First-principles data

Compound & Space group & System & Functional & E_strain [meV/atom] & Mean biaxial stress (tension positive) [GPa] \\
\hline
TiSiO4 & P2 & -3% biaxial strain in the (100) plane & MACE-MPA-0 (machine-learned potential) & 4.856 & -1.720 \\